First-principles data

polar orthorhombic (Pca21) Hf0.5Zr0.5O2 with Sr on 3.12% of the cation sites and compensating vacancies on 1.56% of the O sites, clamped to the polar phase's (111) plane at +1% biaxial strain, in its own lowest orientation, one quasi-random Zr16Hf15SrO63 cell | r²SCAN+rVV10 | mean Bader charge of Sr 1.59 e | mean Bader charge of Hf 2.73 e | mean Bader charge of Zr 2.69 e | mean Bader charge of O -1.36 e
tetragonal (P42/nmc) Hf0.5Zr0.5O2 with Sr on 3.12% of the cation sites, compensating vacancies on 1.56% of the O sites and uncompensated vacancies on 1.56% of the O sites, stress-free, one quasi-random Zr16Hf15SrO62 cell | r²SCAN+rVV10 (remark: the tetragonal cell is distorted, and is tetragonal only on average) | mean Bader charge of Sr 1.60 e | mean Bader charge of Hf 2.73 e | mean Bader charge of Zr 2.62 e | mean Bader charge of O -1.36 e
antipolar orthorhombic (Pbca) Hf0.5Zr0.5O2 with Sr on 6.25% of the cation sites and W on 6.25% of the cation sites, stress-free, one quasi-random Hf14Zr14Sr2W2O64 cell | r²SCAN+rVV10 | mean Bader charge of Sr 1.59 e | mean Bader charge of Hf 2.73 e | mean Bader charge of Zr 2.69 e | mean Bader charge of W 3.14 e | mean Bader charge of O -1.33 e
t-HfO2 (space group P42/nmc) with 3.12% Sr on cation sites, 1.56% compensating V_O and 1.56% uncompensated V_O, each per O site, stress-free, one quasi-random Hf31SrO62 cell | r²SCAN+rVV10 (remark: the tetragonal cell is distorted, and is tetragonal only on average) | mean Bader charge of Sr 1.60 e | mean Bader charge of Hf 2.69 e | mean Bader charge of O -1.37 e